r2SCAN+rVV10 predicts that an anatase TiO2 supercell of 8 formula units with 1 Ti replaced by Zn and 2 H added interstitially (minimum-energy configuration among those examined, symmetry P1, at zero applied stress) (remark: not checked against measurements) has a mean distance between titanium and its coordinating neighbours of 1.944 Å, a shortest bond distance involving titanium of 1.845 Å, an ECoN(Ti) of 5.8, a largest Ti displacement magnitude u_max from ideal positions of 0.13 Å, a mean distance between zinc and its coordinating neighbours of 2.060 Å and a shortest bond distance involving zinc of 2.019 Å.
r2SCAN+rVV10 predicts that rutile TiO2 ((111) film at -1% biaxial strain, space group C2/m) (remark: not checked against measurements) has a mean distance between titanium and its coordinating neighbours of 1.947 Å, a shortest bond distance involving titanium of 1.937 Å, an ECoN(Ti) of 6, a largest Ti displacement magnitude u_max from ideal positions of 0.00 Å and a largest O displacement magnitude u_max from ideal positions of 0.01 Å.
r2SCAN+rVV10 gives anatase TiO2 co-doped with 1 Al and 1 P on Ti sites per 8 formula units (minimum-energy configuration among those examined, symmetry P1, at zero applied stress) (remark: not checked against measurements) a mean distance between titanium and its coordinating neighbours of 1.922 Å, an ECoN(Ti) of 5.3, a mean distance between aluminum and its coordinating neighbours of 1.881 Å, an ECoN(Al) of 5.6, a mean distance between phosphorus and its coordinating neighbours of 1.547 Å and an ECoN(P) of 4.
r2SCAN+rVV10 gives an α-PbO2-type TiO2 supercell of 16 formula units with 1 Ti replaced by La and another 1 by Ta (minimum-energy configuration among those examined, symmetry P1, at zero applied stress) (remark: not checked against measurements; the α-PbO2-type cell is partly reconstructed; the α-PbO2-type cell's phonons weren't tested) a mean distance between titanium and its coordinating neighbours of 1.940 Å, an ECoN(Ti) of 5.4, a mean distance between tantalum and its coordinating neighbours of 2.021 Å, an ECoN(Ta) of 6.1, a mean distance between lanthanum and its coordinating neighbours of 2.350 Å and an ECoN(La) of 6.4.
r2SCAN+rVV10 gives a rutile cell of 8 TiO2 formula units in which carbon replaces 1 of the titanium atoms (stress-free, space group Cm) (remark: not checked against measurements) a mean distance between titanium and its coordinating neighbours of 1.919 Å, a shortest bond distance involving titanium of 1.770 Å, an ECoN(Ti) of 5.2, a largest Ti displacement magnitude u_max from ideal positions of 0.20 Å, a mean distance between carbon and its coordinating neighbours of 1.293 Å and a shortest bond distance involving carbon of 1.293 Å.
r2SCAN+rVV10 predicts that rutile-structured TiO2 with 2 scandium substituted for titanium and 1 missing oxygen atom per 8 formula units (most stable configuration found, (110)-oriented film, -2% in-plane biaxial strain, Imm2 symmetry) (remark: not checked against measurements; for one orientation of the dopants) has a mean distance between titanium and its coordinating neighbours of 1.889 Å, a shortest bond distance involving titanium of 1.749 Å, an ECoN(Ti) of 5.1, a largest Ti displacement magnitude u_max from ideal positions of 0.42 Å, a mean distance between scandium and its coordinating neighbours of 2.080 Å and a shortest bond distance involving scandium of 2.041 Å.
r2SCAN+rVV10 predicts that TiO2:Be,F (rutile, 1 Be_Ti + 2 F_O in 16 f.u.) (minimum-energy configuration among those examined, symmetry P1, at zero applied stress) (remark: not checked against measurements; the rutile cell is partly reconstructed; the rutile cell can't hold a distortion that may lower it) has a mean distance between titanium and its coordinating neighbours of 1.943 Å, a shortest bond distance involving titanium of 1.791 Å, an ECoN(Ti) of 5.8, a largest Ti displacement magnitude u_max from ideal positions of 0.23 Å, a mean distance between beryllium and its coordinating neighbours of 1.637 Å and a shortest bond distance involving beryllium of 1.603 Å.
r2SCAN+rVV10 gives a (111) superlattice of perovskite SrTiO3 and LaScO3 (1 and 1 cation planes in turn, stress-free, space group Pc) (remark: not checked against measurements) a mean distance between titanium and its coordinating neighbours of 1.962 Å, a shortest bond distance involving titanium of 1.942 Å, an ECoN(Ti) of 6, a largest Ti displacement magnitude u_max from ideal positions of 0.02 Å and a largest O displacement magnitude u_max from ideal positions of 0.46 Å.